## unpassivated silicon (100) in the p(2×2) tilted-dimer structure, surface Si atom (bonded to 3 Si, and to C of the adsorbate; 0.3 Å below the adsorbate-free surface's top heavy atom) beside intact adsorbed CoCp(CO)2, surface coverage 0.85 nm⁻²
HSE06 ΔSCF on r2SCAN+rVV10 geometries results
remark: its lab check passed, but had no case like this; partly dissociated, with a bond stretched by over 18%
core-level Si 2p3/2 binding energy (from the vacuum level of the adsorbate-free surface, calibrated to one measured line): 104.49 eV
core-level Si 2p3/2 binding-energy shift (relative to the substrate's own line): 0.19 eV

## non-crystalline SiO₂ carrying 4.1 Si-CH₃ terminations per nm² of surface, surface Si atom (bonded to 2 O and C, and to Cl of the adsorbate; 1.9 Å below the adsorbate-free surface's top heavy atom) beside reacted BCl3 (split into CH3BCl2 (with CH3 from the slab, with no bond to the surface) and Cl (on Si)), surface coverage 0.69 nm⁻²
r2SCAN ΔSCF on r2SCAN+rVV10 geometries results
remark: its lab check passed, but had no case like this; one small patch, and a learned potential made the glass; other products may be lower
core-level Si 2p3/2 binding energy (from the vacuum level of the adsorbate-free surface, calibrated to one measured line): 107.52 eV
core-level Si 2p3/2 binding-energy shift (relative to the substrate's own line): -0.57 eV
initial-state part of the Si 2p3/2 shift (relative to the substrate's own line): -0.30 eV
final-state (screening) part of the Si 2p3/2 shift (relative to the substrate's own line): -0.27 eV

## adsorbate-free (111) surface of CoSi₂ with Si/Co/Si as its top three atomic layers, surface Si atom (bonded to 3 Co and 3 Si, and to O of the adsorbate; 0.1 Å above the adsorbate-free surface's top heavy atom) beside intact adsorbed acetone, surface coverage 0.91 nm⁻²
PBEsol ΔSCF on r2SCAN+rVV10 geometries results
remark: its lab check passed, but had no case like this; a bond of the surface opens
core-level Si 2p3/2 binding energy (from the Fermi level, calibrated to one measured line): 99.61 eV
core-level Si 2p3/2 binding-energy shift (relative to the substrate's own line): 0.04 eV

## clean (010)-oriented NiSi surface (Pnma convention, b shorter than a and c), surface Si atom (bonded to 4 Ni and Si, and to N of the adsorbate; 0.1 Å above the adsorbate-free surface's top heavy atom) beside reacted SiH(NMe2)3 (split into C6H18N3Si (on Si) and H (on Ni)), surface coverage 0.89 nm⁻²
PBEsol ΔSCF on r2SCAN+rVV10 geometries results
remark: its lab check passed, but had no case like this; the thin slab distorts; the surface is metastable, as it has a lower form; other products may be lower
core-level Si 2p3/2 binding energy (from the Fermi level, calibrated to one measured line): 99.96 eV
core-level Si 2p3/2 binding-energy shift (relative to the substrate's own line): 0.20 eV

## amorphous Si₃N₄ slab terminated by NH₂ (4.3 nm⁻²) and NH (4.3 nm⁻²), surface Si atom (bonded to 4 N, and to O of the adsorbate; 1.7 Å below the adsorbate-free surface's top heavy atom) beside intact adsorbed Hf(OMe)4, surface coverage 0.86 nm⁻²
r2SCAN ΔSCF on r2SCAN+rVV10 geometries results
remark: its lab check passed, but had no case like this; one small patch, and a learned potential made the glass; the surface is metastable, as it has a lower form
core-level Si 2p3/2 binding energy (from the vacuum level of the adsorbate-free surface, calibrated to one measured line): 105.64 eV
core-level Si 2p3/2 binding-energy shift (relative to the substrate's own line): 0.40 eV
initial-state part of the Si 2p3/2 shift (relative to the substrate's own line): 0.44 eV
final-state (screening) part of the Si 2p3/2 shift (relative to the substrate's own line): -0.04 eV

## hydroxylated monoclinic HfO₂(-111) surface (2.3 terminal OH/nm², 2.3 bridging OH/nm²), Si atom (in C3H9Si; bonded to 3 C, and to O of the surface) of the adsorbed product of the step O-H* + SiMe3Cl → O-SiMe3* + HCl, surface coverage 0.76 nm⁻²
HSE06 ΔSCF on r2SCAN+rVV10 geometries results
remark: its lab check passed, but had no case like this; the product may have lower forms
core-level Si 2p3/2 binding energy (from the vacuum level of the adsorbate-free surface, calibrated to one measured line): 105.41 eV

## clean MgO(100), Si atom (in H9NSi3; bonded to 3 H and N) of reacted trisilylamine (rearranged), surface coverage 0.71 nm⁻²
HSE06 ΔSCF on r2SCAN+rVV10 geometries results
remark: its lab check passed, but had no case like this; other products may be lower
core-level Si 2p3/2 binding energy (from the vacuum level of the adsorbate-free surface, calibrated to one measured line): 105.08 eV

## TiSi₂(001) (Strukturbericht C54, clean surface), surface Si atom (bonded to 2 Si and 4 Ti; 0.1 Å below the surface's top heavy atom; one of 16 alike)
r2SCAN ΔSCF on r2SCAN+rVV10 geometries results
remark: its lab check passed, but had no case like this; the thin slab distorts; the surface is metastable, as it has a lower form
core-level Si 2p3/2 binding energy (from the Fermi level, calibrated to one measured line): 99.04 eV
core-level Si 2p3/2 binding-energy shift (relative to the substrate's own line): 0.07 eV
initial-state part of the Si 2p3/2 shift (relative to the substrate's own line): 0.28 eV
final-state (screening) part of the Si 2p3/2 shift (relative to the substrate's own line): -0.21 eV